Simulation summary

We ran PBEsol ΔSCF on r²SCAN+rVV10 geometries on a Cl atom (bonded to B; accepting 2 H bonds from N; one of 3 alike) of intact adsorbed BCl3 on NH₂- and NH-covered beta-phase Si₃N₄(101̄0) (4.5 and 4.5 per nm², respectively) (surface concentration Γ = 0.76 nm⁻²) (remark: its lab check passed, but had no case like this) and found that its binding energy E_b of the chlorine 2p3/2 level with respect to the vacuum level of the surface without adsorbates (calibrated to one measured line) is 203.65 eV. When an O vacancy with one H inside, in amorphous InWO (cation ratio In:W = 14:1) (over 10 sampled electron-trap-capable sites, E_C − E_F = 0 eV) is calculated with DD-PBE0 (remark: a learned potential made the glass; not checked against measurements; single trapped electrons weren't searched, and may be lower in hybrids), the fraction of sites for which q = +1 is the stable charge state is 100 %. We ran r²SCAN+rVV10//rev-vdW-DF2 on the elementary step SiBrCH₃* → SiCH₃* + Br* on the Si-terminated (210) surface of HfSi (cell with b < c < a) (remark: the same calculation in rev-vdW-DF2 missed its lab check; only an estimate, as no saddle converged; the top lies below the separated reactants or products) and found that its E_TS − E_IS, with the adsorbed reactant as initial state is 0.09 eV. We ran PBE0-D3(BJ)/SMD//B3LYP-D4 on the HF-mediated cleavage of the Si–N bond in the Si-rich SiN_x cluster Si(SiH₃)(NH₂)₂–NHSiH₃ in aqueous solution (3 added explicit waters, c(etchant) = 1 mol/L, along the associative path) (remark: this method missed its lab check) and found that its first transition-state free energy referenced to the reactants at infinite separation (silicon–fluorine bond formation, 25 °C) is 10.6 kJ mol⁻¹. We ran PBE0-D3(BJ)/SMD//B3LYP-D4 on HCl-mediated In–P bond scission in the InP model cluster In(OH)₂(H₂O)-PH₂ in water (extra explicit H2O: 3, etchant: 1 mol/L, preassociated, pathway: metal binds incoming ligand first) (remark: this method missed its lab check; includes the metal's uptake of water; the metal may hold too few waters) and found that its Gibbs free energy of the first transition state (In-Cl bond formation and In-O bond cleavage) relative to the separated reactants at 25 °C is -27.6 kJ mol⁻¹. We ran r²SCAN molecular dynamics on one impact of a neutral 25 eV Ar atom on F-bearing amorphous SiO₂, rearranged (vertical incidence, aimed 0.1 Å from the highest Si, line passing 0.89 Å from an F at z = +0.8 Å and 0.10 Å from an Si at z = −0.4 Å (z up from the top), slab 0 K, depth below the host's top atom, negative above) (remark: one trajectory, not a mean; a learned potential made the glass) and found that its potential energy change at 1.2 fs is -0.01 eV, its potential energy change at 7.1 fs is 0.11 eV, its potential energy change at 13.1 fs is 1.54 eV, its potential energy change at 19.5 fs is 6.72 eV, its potential energy change at 21 fs is 7.09 eV and its potential energy change at 28.3 fs is 5.29 eV. When a Zn atom (bonded to 4 O at 1.90 to 2.09 Å) in a-InGaZnO (In:Ga:Zn = 3:2:1) (pristine structure from quench run 6) is calculated with r2SCAN (remark: such values missed their lab check; a learned potential made the glass), the zinc-67 quadrupolar coupling C_Q is 21.9 MHz and the EFG asymmetry parameter η is 0.36. We ran r²SCAN+rVV10 on layered hexagonal (held flat) AlN with Mg on 8.33% of the cation sites and Ti on 8.33% of the cation sites (clamped to the wurtzite phase's (0001) plane at +1% biaxial strain, one quasi-random Al40Mg4Ti4N48 cell) and found that its cell volume normalised by the number of cation sites is 19.05 Å3, its lattice constant ratio (c/a) is 1.370 and its average in-plane stress (positive = tensile, negative = compressive) is -24.3 GPa. We ran DD-PBE0 on HSE06 geometries on Ag substituting for In (AgIn) in bixbyite diindium trioxide (charge -1, spin 1/2, on the In site with 6 O at a mean 2.19 Å, about C2 symmetry, nucleus: In with 6 O at 2.15 to 2.23 Å, 3.34 Å from the atom with the most spin, mean of 2 alike) and found that its e²Qq/h of ¹¹⁵In is -101 MHz and its Voronoi spin population of the atom is -0.002 electrons. When a V_O–2H complex near the a-SiO₂/β-Ga₂O₃(2̄01) interface (1.0 Å from interface 1 on the β-Ga₂O₃ side) is calculated with HISS (remark: one site in one model; not checked against measurements), the energy required to remove 2 H as free atoms, with the charge staying at +1 is 5.88 eV, the energy required to remove 2 H as free atoms, with the charge staying at 0 is 4.86 eV and the binding energy (positive if bound) relative to 2 free H atoms (Fermi level at the CBM of β-Ga2O3) is 4.86 eV. We ran RPBE on r²SCAN geometries on Au on Ta's site in Ta2AlC [P63/mmc] (remark: not checked against measurements) and found that its defect formation energy of dissolved Au, chemical potentials fixed by bulk Au and bulk Ta is 2.65 eV. When a complex of Mg substituting for Si and B substituting for C (MgSi–BC) in 4H-carborundum (cubic-like C and Si lattice sites, q = +1: m_tot = 2 μ_B, q = 0: m_tot = 1 μ_B, metastable geometry used for q = 0) is calculated with r2SCAN (remark: one charge is never the lowest (negative U)), the configuration coordinate displacement ΔQ for the +1/0 transition is 0.98 amu^½ Å and the max. atomic displacement, +1/0 is 0.09 Å. When the etch step (*Ge)SiCl3 + Cl(g) → *Ge• + SiCl4(g) (Cl• breaking the last Si-Ge back bond, from the Si side) on Ge(111), with one H on each top Ge atom (1.25 nm² cell) is calculated with r²SCAN+rVV10 (remark: this method missed its lab check on barriers; its electronic state is in doubt; no saddle was found; semilocal DFT tends to lower or remove radicals' barriers), the overall energy barrier, desorption included (largest energy rise from any state to any later state) is 0.26 eV. When a freestanding Hf₀.₅Zr₀.₅O₂ membrane with (201) faces and 8 cation layers, derived from the antipolar orthorhombic Pbca polymorph (indices based on a 10.0 × 5.2 × 5.1 Å unit cell, layered Hf/Zr ordering, 3 adsorbed H₂O per face, 75 Å² surface cell) is calculated with r²SCAN+rVV10 (remark: not checked against measurements; sensitive to the arrangement of H), the average Bader charge per cation in cation layer 7 from the higher-E_vac surface is 2.67 e and the average Bader charge per cation in cation layer 8 from the higher-E_vac surface is 2.64 e. When the band of the Ru-C stretch of C bonded to O, Ru and two W (the lower in wavenumber of 2 such; one mode per cell) at the reacting site after the step Ru(dmbd)(CO)3 → Ru(dmbd)(CO)2* + CO* (dmbd = 2,3-dimethylbutadiene) on W(110) with no preadsorbed species (1.1 nm² surface cell) is calculated with rev-vdW-DF2 (remark: the product may have lower forms), the average interatomic distance in the bonds that stretch is 1.955 Å. When an O vacancy with added H and F near the interface of Si4O5N2 on Si(001) (0.3 Å into the a-Si₄O₅N₂ from interface 1) is calculated with r2SCAN (remark: one site in one model; shallow levels aren't counted; its depth differs with its charge), the most stable charge state over the full Si bandgap is 0.00 e.